{"formula": "H₂* + Cl* → HCl* + H* on Ir(111)", "xc": "harmonic transition-state theory on r2SCAN+rVV10//rev-vdW-DF2", "remark": "the same calculation in rev-vdW-DF2 missed its lab check on barriers; only an estimate, as no saddle converged", "log10 of the forward reaction rate per site in s⁻¹ at unit coverages and 200 °C": 6.8, "log10 of the forward reaction rate per site in s⁻¹ at unit coverages and 300 °C": 7.3, "log10 of the forward reaction rate per site in s⁻¹ at unit coverages and 400 °C": 7.7, "log10 of the reverse rate constant in s⁻¹ at 300 °C, per site at unit coverages": 10.8}